Computed values

When Cd2SSe (P-4m2) (+4.5% biaxial strain in the (110) plane) is calculated with DFT-HSE06, the theoretical band gap is 1.50 eV.

We ran HSE06+D3(BJ) on trigonal Na2Ga2STe3 (P3m1, trigonal) and found that its theoretical band gap is 0.00 eV.